Relaxed structures from a DFT study of N2H4 adsorbed on Ir(211) precovered with 9.1 NH per nm²

They can include metastable forms and reference structures, such as a clean host or a free molecule. Learned potentials proposed many of the starting structures, and made any amorphous part.

A slab (H14Ir72N12), relaxed in rev-vdW-DF2 with the first 36 atoms held:
98
Lattice="10.5678 0 0 -2.1136 10.3543 0 0 0 25" pbc="T T F"
Ir 9.511 0.863 6
Ir 7.397 2.589 6
Ir 5.284 4.314 6
Ir 3.17 6.04 6
Ir 1.057 7.766 6
Ir -1.057 9.492 6
Ir 3.523 0 6.788
Ir 1.409 1.726 6.788
Ir -0.705 3.451 6.788
Ir 7.75 5.177 6.788
Ir 5.636 6.903 6.788
Ir 3.523 8.629 6.788
Ir 5.988 0.863 7.575
Ir 3.875 2.589 7.575
Ir 1.761 4.314 7.575
Ir -0.352 6.04 7.575
Ir 8.102 7.766 7.575
Ir 5.988 9.492 7.575
Ir 0 0 8.363
Ir 8.454 1.726 8.363
Ir 6.341 3.451 8.363
Ir 4.227 5.177 8.363
Ir 2.114 6.903 8.363
Ir 0 8.629 8.363
Ir 2.466 0.863 9.151
Ir 0.352 2.589 9.151
Ir 8.806 4.314 9.151
Ir 6.693 6.04 9.151
Ir 4.579 7.766 9.151
Ir 2.466 9.492 9.151
Ir 7.045 0 9.938
Ir 4.932 1.726 9.938
Ir 2.818 3.451 9.938
Ir 0.705 5.177 9.938
Ir -1.409 6.903 9.938
Ir 7.045 8.629 9.938
Ir 9.501 0.856 10.701
Ir 7.391 2.582 10.712
Ir 5.277 4.306 10.704
Ir 3.166 6.032 10.712
Ir 1.052 7.754 10.701
Ir -1.06 9.487 10.681
Ir 9.864 3.439 11.446
Ir 3.511 8.627 11.446
Ir 1.402 1.704 11.493
Ir 7.754 5.169 11.47
Ir 5.628 6.906 11.47
Ir 1.389 10.343 11.494
Ir 5.981 0.865 12.287
Ir 3.875 2.589 12.313
Ir 1.766 4.307 12.287
Ir -0.361 6.024 12.319
Ir 8.084 7.744 12.299
Ir 5.974 9.48 12.319
Ir -0.032 8.63 13.036
Ir -2.106 10.323 13.035
Ir 8.442 1.658 13.123
Ir 6.304 3.399 13.134
Ir 4.183 5.131 13.134
Ir 2.05 6.877 13.123
Ir 0.394 2.58 13.776
Ir 2.449 9.531 13.776
Ir 2.416 0.802 13.86
Ir 8.844 4.291 13.949
Ir 6.738 6.096 13.886
Ir 4.549 7.798 13.949
Ir 7.042 0.03 14.722
Ir 4.954 1.667 14.701
Ir 2.756 3.463 14.7
Ir 0.735 5.179 14.722
Ir -1.335 7.043 14.715
Ir 7.168 8.73 14.715
N 9.257 2.488 14.782
N 7.037 4.323 14.768
N 4.942 6.035 14.768
N 2.7 7.842 14.782
H 9.042 2.075 15.701
H 6.731 4.06 15.713
H 4.746 5.681 15.713
H 2.338 7.549 15.702
H 0.804 0.107 15.816
N 1.836 0.093 15.808
H -0.014 9.45 15.837
N 4.296 3.105 15.881
N 0.185 6.65 15.94
N 6.479 10.141 15.939
N 5.863 0.689 16.175
N 1.615 4.155 16.175
N 8.112 7.778 16.166
H 6.309 1.244 16.926
H 4.166 2.948 16.891
H 2.071 4.704 16.925
H -0.084 6.371 16.896
H 8.551 8.314 16.933
H 6.261 9.822 16.896
N 2.29 0.7 17.041
H 3.318 0.678 16.985
H 2.028 1.694 16.96

A slab (H14Ir72N12), relaxed in rev-vdW-DF2 with the first 36 atoms held:
98
Lattice="10.5678 0 0 -2.1136 10.3543 0 0 0 25" pbc="T T F"
Ir 9.511 0.863 6
Ir 7.397 2.589 6
Ir 5.284 4.314 6
Ir 3.17 6.04 6
Ir 1.057 7.766 6
Ir -1.057 9.492 6
Ir 3.523 0 6.788
Ir 1.409 1.726 6.788
Ir -0.705 3.451 6.788
Ir 7.75 5.177 6.788
Ir 5.636 6.903 6.788
Ir 3.523 8.629 6.788
Ir 5.988 0.863 7.575
Ir 3.875 2.589 7.575
Ir 1.761 4.314 7.575
Ir -0.352 6.04 7.575
Ir 8.102 7.766 7.575
Ir 5.988 9.492 7.575
Ir 0 0 8.363
Ir 8.454 1.726 8.363
Ir 6.341 3.451 8.363
Ir 4.227 5.177 8.363
Ir 2.114 6.903 8.363
Ir 0 8.629 8.363
Ir 2.466 0.863 9.151
Ir 0.352 2.589 9.151
Ir 8.806 4.314 9.151
Ir 6.693 6.04 9.151
Ir 4.579 7.766 9.151
Ir 2.466 9.492 9.151
Ir 7.045 0 9.938
Ir 4.932 1.726 9.938
Ir 2.818 3.451 9.938
Ir 0.705 5.177 9.938
Ir -1.409 6.903 9.938
Ir 7.045 8.629 9.938
Ir 9.508 0.851 10.704
Ir 7.397 2.587 10.707
Ir 5.276 4.307 10.699
Ir 3.164 6.035 10.684
Ir 1.053 7.76 10.7
Ir -1.066 9.487 10.706
Ir 7.746 5.183 11.434
Ir 1.412 1.722 11.466
Ir -0.707 3.462 11.463
Ir 5.61 6.894 11.493
Ir 3.496 8.625 11.529
Ir 1.411 10.334 11.465
Ir 6.018 0.882 12.252
Ir 3.866 2.568 12.313
Ir 1.742 4.294 12.306
Ir -0.362 6.02 12.322
Ir 8.096 7.771 12.284
Ir 5.982 9.494 12.304
Ir 4.194 5.169 13.045
Ir 2.126 6.873 13.047
Ir 8.415 1.688 13.139
Ir 6.286 3.429 13.117
Ir -0.027 8.546 13.086
Ir 8.408 10.298 13.142
Ir 6.689 6.07 13.757
Ir 2.468 0.852 13.943
Ir 0.394 2.649 13.898
Ir 8.783 4.343 13.936
Ir 4.554 7.667 13.857
Ir 2.519 9.45 13.92
Ir 4.916 1.732 14.636
Ir 4.919 10.339 14.636
Ir 2.92 3.601 14.733
Ir 0.842 5.295 14.73
Ir 9.145 6.915 14.713
Ir 7.072 8.559 14.723
N 0.706 9.376 14.737
N 0.674 0.873 14.777
N 9.164 2.589 14.776
N 6.94 4.378 14.774
N 5.308 0.037 15.661
H 0.385 0.609 15.727
H 8.948 2.255 15.724
H 6.608 4.053 15.695
H 0.502 8.942 15.652
H 3.073 6.739 15.795
N 0.116 6.7 15.949
N 4.019 7.148 15.877
N 4.43 3.123 15.981
N 6.317 9.899 15.951
N 1.823 4.372 16.172
N 7.92 7.491 16.177
H 4.737 5.332 16.293
H 3.914 8.035 16.383
H 5.787 6.567 16.604
H 2.944 10.164 16.633
N 4.803 6.272 16.721
H 4.095 2.782 16.897
H 2.268 4.889 16.948
H -0.113 6.369 16.9
H 6.129 9.665 16.938
H 8.349 8.027 16.951

A slab (H14Ir72N12), relaxed in rev-vdW-DF2 with the first 36 atoms held:
98
Lattice="10.5678 0 0 -2.1136 10.3543 0 0 0 25" pbc="T T F"
Ir 9.511 0.863 6
Ir 7.397 2.589 6
Ir 5.284 4.314 6
Ir 3.17 6.04 6
Ir 1.057 7.766 6
Ir -1.057 9.492 6
Ir 3.523 0 6.788
Ir 1.409 1.726 6.788
Ir -0.705 3.451 6.788
Ir 7.75 5.177 6.788
Ir 5.636 6.903 6.788
Ir 3.523 8.629 6.788
Ir 5.988 0.863 7.575
Ir 3.875 2.589 7.575
Ir 1.761 4.314 7.575
Ir -0.352 6.04 7.575
Ir 8.102 7.766 7.575
Ir 5.988 9.492 7.575
Ir 0 0 8.363
Ir 8.454 1.726 8.363
Ir 6.341 3.451 8.363
Ir 4.227 5.177 8.363
Ir 2.114 6.903 8.363
Ir 0 8.629 8.363
Ir 2.466 0.863 9.151
Ir 0.352 2.589 9.151
Ir 8.806 4.314 9.151
Ir 6.693 6.04 9.151
Ir 4.579 7.766 9.151
Ir 2.466 9.492 9.151
Ir 7.045 0 9.938
Ir 4.932 1.726 9.938
Ir 2.818 3.451 9.938
Ir 0.705 5.177 9.938
Ir -1.409 6.903 9.938
Ir 7.045 8.629 9.938
Ir 9.501 0.856 10.701
Ir 7.391 2.582 10.712
Ir 5.277 4.306 10.704
Ir 3.166 6.032 10.712
Ir 1.052 7.754 10.701
Ir -1.06 9.487 10.681
Ir 9.864 3.439 11.446
Ir 3.511 8.627 11.446
Ir 1.402 1.704 11.494
Ir 7.754 5.169 11.47
Ir 5.628 6.906 11.47
Ir 1.389 10.343 11.494
Ir 5.981 0.866 12.287
Ir 3.875 2.589 12.313
Ir 1.765 4.307 12.287
Ir -0.361 6.024 12.319
Ir 8.084 7.744 12.299
Ir 5.974 9.48 12.319
Ir -0.032 8.63 13.035
Ir -2.105 10.323 13.036
Ir 8.442 1.658 13.123
Ir 6.304 3.399 13.134
Ir 4.183 5.13 13.134
Ir 2.05 6.878 13.123
Ir 0.394 2.579 13.776
Ir 2.449 9.531 13.776
Ir 2.416 0.802 13.861
Ir 8.844 4.291 13.949
Ir 6.738 6.096 13.886
Ir 4.549 7.798 13.949
Ir 7.042 0.03 14.722
Ir 4.956 1.668 14.7
Ir 2.756 3.462 14.702
Ir 0.735 5.18 14.722
Ir -1.334 7.043 14.715
Ir 7.167 8.73 14.715
N 9.257 2.488 14.782
N 7.038 4.323 14.768
N 4.942 6.034 14.768
N 2.7 7.842 14.781
H 9.042 2.074 15.701
H 6.731 4.06 15.713
H 4.746 5.681 15.713
H 2.337 7.549 15.701
N 1.84 0.091 15.808
H 0.811 0.16 15.844
H -0.064 9.434 15.81
N 4.297 3.104 15.88
N 0.186 6.652 15.939
N 6.48 10.141 15.94
N 5.862 0.687 16.176
N 1.617 4.158 16.174
N 8.112 7.779 16.166
H 6.309 1.245 16.924
H 4.17 2.946 16.891
H 2.071 4.705 16.926
H -0.083 6.373 16.896
H 8.55 8.316 16.933
H 6.259 9.821 16.896
N 2.36 0.644 17.041
H 3.384 0.58 16.951
H 2.138 1.649 16.993

A slab (H14Ir72N12), relaxed in rev-vdW-DF2 with the first 36 atoms held:
98
Lattice="10.5678 0 0 -2.1136 10.3543 0 0 0 25" pbc="T T F"
Ir 9.511 0.863 6
Ir 7.397 2.589 6
Ir 5.284 4.314 6
Ir 3.17 6.04 6
Ir 1.057 7.766 6
Ir -1.057 9.492 6
Ir 3.523 0 6.788
Ir 1.409 1.726 6.788
Ir -0.705 3.451 6.788
Ir 7.75 5.177 6.788
Ir 5.636 6.903 6.788
Ir 3.523 8.629 6.788
Ir 5.988 0.863 7.575
Ir 3.875 2.589 7.575
Ir 1.761 4.314 7.575
Ir -0.352 6.04 7.575
Ir 8.102 7.766 7.575
Ir 5.988 9.492 7.575
Ir 0 0 8.363
Ir 8.454 1.726 8.363
Ir 6.341 3.451 8.363
Ir 4.227 5.177 8.363
Ir 2.114 6.903 8.363
Ir 0 8.629 8.363
Ir 2.466 0.863 9.151
Ir 0.352 2.589 9.151
Ir 8.806 4.314 9.151
Ir 6.693 6.04 9.151
Ir 4.579 7.766 9.151
Ir 2.466 9.492 9.151
Ir 7.045 0 9.938
Ir 4.932 1.726 9.938
Ir 2.818 3.451 9.938
Ir 0.705 5.177 9.938
Ir -1.409 6.903 9.938
Ir 7.045 8.629 9.938
Ir 9.5 0.854 10.72
Ir 7.397 2.586 10.712
Ir 5.278 4.31 10.7
Ir 3.159 6.031 10.693
Ir 1.057 7.759 10.698
Ir -1.072 9.486 10.702
Ir 1.408 1.722 11.438
Ir 9.861 3.453 11.463
Ir 7.747 5.183 11.452
Ir 5.61 6.891 11.486
Ir 3.512 8.621 11.462
Ir 1.426 10.312 11.514
Ir 6.006 0.897 12.259
Ir 3.885 2.579 12.29
Ir 1.756 4.303 12.302
Ir -0.376 6.037 12.316
Ir 8.101 7.769 12.292
Ir 5.99 9.48 12.325
Ir -0.007 8.621 13.044
Ir 4.199 5.162 13.052
Ir 2.072 6.857 13.098
Ir 8.405 1.671 13.162
Ir 6.301 3.437 13.16
Ir 8.427 10.294 13.179
Ir 2.443 0.847 13.783
Ir 6.667 6.072 13.793
Ir 0.389 2.606 13.864
Ir 4.589 7.696 13.855
Ir 2.389 9.49 13.931
Ir 8.796 4.38 13.952
Ir 4.901 1.694 14.628
Ir 2.856 3.564 14.729
Ir 0.757 5.167 14.72
Ir -1.227 6.986 14.714
Ir 6.973 8.611 14.734
Ir 4.917 10.294 14.662
N 0.757 0.834 14.804
N 9.167 2.608 14.761
N 6.958 4.395 14.814
N 2.795 7.694 14.76
N 5.277 0.011 15.633
H 2.378 7.417 15.665
H 0.556 0.723 15.824
H 9.046 2.346 15.786
H 6.658 4.095 15.75
N 4.258 2.978 15.956
N 0.278 6.634 15.982
N 8.322 8.013 15.963
N 1.662 4.175 16.215
N 6.064 9.692 16.197
H 2.953 10.084 16.599
H 5.553 9.035 16.813
H 4.046 2.753 16.937
H 2.139 4.81 16.88
H -0.035 6.29 16.906
H 8.542 8.377 16.896
H 8.91 0.817 17.2
H 0.621 2.525 17.199
N 9.324 1.752 17.403
N 0.185 1.627 17.477
H 8.913 2.166 18.245
H 0.502 1.373 18.417
